Simulation summary

| compound | symmetry | functional | result |
|---|---|---|---|
| CsSrVO4 | P21/m | r2SCAN shifted to the HSE06 gap | RI at 589 nm (along b) 1.76; n(589 nm, E ⊥ ab) 1.78; refractive index along the a axis at 589 nm 1.82 |
| Ge3 La1 | R-3m, No. 166 | r2SCAN | absorptive part of the interband relative permittivity at 0.5 eV 126; absorptive part of the interband relative permittivity at 0.75 eV 84; absorptive part of the interband relative permittivity at 1 eV 49; absorptive part of the interband relative permittivity at 1.25 eV 32; absorptive part of the interband relative permittivity at 1.5 eV 23; absorptive part of the interband relative permittivity at 2 eV 19 |
| Cr3 In1 Se3 | P6<sub>3</sub>/m, No. 176 | r2SCAN + spin-orbit coupling | MAE per unit volume -0.54 MJ/m³; magnetocrystalline anisotropy energy -0.17 meV per magnetic atom |
| LaCrTeO6 | P-31c | r2SCAN+U | rigidity modulus 59.6 GPa; E-modulus 158 GPa; Poisson ratio 0.32; mass density 5.70 g/cm^3; bulk modulus under hydrostatic loading 143 GPa; universal anisotropy factor A<sub>U</sub> 0.77 |
| Ba1 O4 Pu1 Rb1 | I4mm, No. 107 | r2SCAN+U | occupation n_5f per Pu atom 4.7; normalized first moment of the occupied Pu 5f projected density of states about the VBM -1.55 eV; occupation n_2p per O atom 4.9; normalized first moment of the occupied O 2p projected density of states about the VBM -2.18 eV |
| Se4 Ta1 V1 | C2/m, No. 12 | r2SCAN+rVV10 | electric field gradient V<sub>zz</sub> at Ta -15.7 ×10²¹ V/m²; η<sub>Q</sub>(Ta) 0.32; unsigned quadrupole coupling constant (QCC) of Ta 1204 MHz; highest Ta NQR frequency 255 MHz; electric field gradient V<sub>zz</sub> at V -5.67 ×10²¹ V/m²; η<sub>Q</sub>(V) 0.03 |
| Cs<sub>4</sub>CmO<sub>4</sub> | C2/m, No. 12 | r2SCAN+rVV10 | E above hull 0.0 meV per atom; crystal binding energy relative to isolated atoms 3.98 eV atom⁻¹; mass density 6.52 g/cm^3; total magnetic moment 0.00 μB per formula unit; SOC-corrected formation energy -1.933 eV atom⁻¹ |
| O12 Rb2 Ru1 U3 | R-3m, No. 166 | r2SCAN | calculated lowest direct bandgap 0.49 eV; calculated electronic band gap E<sub>g</sub> with SOC included 0.39 eV |
| Co2 O24 P6 V3 W1 | P1, No. 1 | r2SCAN+U | N<sub>v</sub> at room temperature 6.1e+20 per cm³; energy offset ΔE to the next same-spin valence band 0.14 eV; separation of the valence-band edges of the two spin channels 0.06 eV |
| Pt2 Sc7 Se2 | Imm2, No. 44 | r2SCAN | volume 20.7 Å³/atom |
| Ag10 Ca1 In2 | Fmmm, No. 69 | r2SCAN | unsigned quadrupole coupling constant (QCC) of In 90.9 MHz; highest In NQR frequency 15.0 MHz |
| F6 Na2 V1 | C2/m, No. 12 | r2SCAN+U | electron effective mass for density of states calculations 18 m0; effective density of states for electrons at room temperature 1.9e+21 per cm³; energy offset of the next same-spin conduction band 0.00 eV; opposite-spin CB edge relative to the overall CB minimum 0.74 eV; effective mass (holes) 13 m0; m*<sub>DOS</sub>,h 7.0 m0 |
| Al1 Pt1 Y2 | P2<sub>1</sub>/m, No. 11 | r2SCAN | nearest-neighbour bond length d(Pt–Al) 2.71 angstrom; nearest-neighbour bond length d(Y–Pt) 2.88 angstrom |
| HfTiFe2Ir2Ga2 | P-4m2 | r2SCAN | calculated lowest direct bandgap 0.21 eV; calculated electronic band gap E<sub>g</sub> with SOC included 0.15 eV |
| In1 La2 Pt9 | Cmmm, No. 65 | r2SCAN | unscreened free-carrier plasma energy ħω_p 3.55 eV; unscreened plasma energy (minimum over polarisation directions) 3.18 eV; lowest plasmon energy ħω_pl 20.82 eV; −ε′/ε″ (633 nm) 0.16; solar absorptance of an opaque sample 37 %; visible transmittance T<sub>vis</sub> at a film thickness of 10 nm 19 % |
| Pt7 Si2 Ti1 | I4/mmm, No. 139 | r2SCAN | Fermi-level DOS projected onto Ti 3d orbitals (per eV per Ti atom) 0.38; Fermi-level DOS projected onto Pt 5d orbitals (per eV per Pt atom) 0.17; Fermi-level DOS projected onto Si 3p orbitals (per eV per Si atom) 0.18 |
| C16H16N2O4 | P-1 | r2SCAN+rVV10 | elastic stiffness C11 17.1 GPa; elastic stiffness C12 14.4 GPa; elastic stiffness C13 10.4 GPa; elastic stiffness C22 24.3 GPa; elastic stiffness C23 8.6 GPa; elastic stiffness C33 45.3 GPa |
| C1 N1 Sn2 Zr4 | P-3m1, No. 164 | r2SCAN | Bader partial charge averaged over Zr sites 1.55 e; Bader partial charge averaged over Sn sites -1.02 e; Bader partial charge averaged over C sites -2.20 e; Bader partial charge averaged over N sites -1.98 e |
| Y2FeB10 | Pbam | r2SCAN | Bader partial charge averaged over Y sites 1.94 e; Bader partial charge averaged over Fe sites 0.13 e; Bader partial charge averaged over B sites -0.40 e |
| Bi1 Cl4 Tl1 | C2/c, No. 15 | r2SCAN+rVV10 | E above hull 64 meV per atom; crystal binding energy relative to isolated atoms 2.89 eV atom⁻¹; mass density 4.73 g/cm^3; SOC-corrected formation energy -1.094 eV atom⁻¹ |
| Co3 Ga8 Rh2 | Cmmm, No. 65 | r2SCAN | electric field gradient V<sub>zz</sub> at Rh -4.04 ×10²¹ V/m²; η<sub>Q</sub>(Rh) 0.09 |
| Ca3Rh2Pt2Ge4 | Immm | HSE06 | calculated E<sub>g</sub> 0.00 eV |
| NaBiH2F8 | P-1 | r2SCAN+rVV10 | calculated lowest direct bandgap 3.70 eV; calculated electronic band gap E<sub>g</sub> with SOC included 3.69 eV |
| Cr1 La1 O6 Ta1 | P-31c, No. 163 | r2SCAN+U | T<sub>Curie</sub> 12 K; mean-field critical temperature 16 K; Curie–Weiss θ 16 K; magnon band width 5.4 meV; spin-wave exchange stiffness D 21 meV Å²; A<sub>ex</sub> 0.14 pJ/m |
| Ag2 Mg1 Sc1 | P4/mmm, No. 123 | r2SCAN | L* (CIELAB colour) 78; CIELAB a* -2; color parameter b* 5; C*<sub>ab</sub> 5 |
| Al1 Co1 Fe1 O4 | P4<sub>1</sub>, No. 76 | r2SCAN+U | energy separation between the spin-up and spin-down valence band maxima 0.25 eV; energy of the other spin channel's band edge above the conduction band minimum 1.00 eV |
| C<sub>26</sub>H<sub>22</sub>Cu<sub>3</sub>N<sub>8</sub>O<sub>10</sub> | P-1, No. 2 | r2SCAN+rVV10 | ratio of bulk modulus to shear modulus 4.07; longitudinal sound velocity 4.33 km/s; speed of sound (transverse waves) 1.86 km/s; Debye velocity 2.10 km/s; Debye temperature 295 K; minimum lattice thermal conductivity 0.99 W m⁻¹ K⁻¹ |
| As3 Rh4 Sr2 Ti1 | P-4m2, No. 115 | r2SCAN | ΔE<sub>f</sub> -0.88 eV atom⁻¹ |
| B3 Ca4 Li1 N6 | Im-3m, No. 229 | r2SCAN | occupation n_2p per B atom 1.6; normalized first moment of the occupied B 2p projected density of states about the VBM -3.40 eV; occupation n_2p per N atom 4.4; normalized first moment of the occupied N 2p projected density of states about the VBM -2.44 eV |
| Mn2Pd8S | Immm | r2SCAN | ρλ figure of merit along the worst transport axis 45.3 ×10⁻¹⁶ Ω m² |
| Ba1 H7 K5 | Cmcm, No. 63 | r2SCAN | volume 22.2 Å³/atom |
| Ti6NiRh | I4/mmm | r2SCAN | plasma energy 3.29 eV; Fermi velocity v<sub>F</sub> (rms) 2.43 ×10⁵ m/s; bulk resistivity × electron mean free path 12.0 ×10⁻¹⁶ Ω m²; minimum plasma frequency 2.81 eV; largest principal plasma frequency 3.50 eV; resistivity × MFP along the best axis 10.8 ×10⁻¹⁶ Ω m² |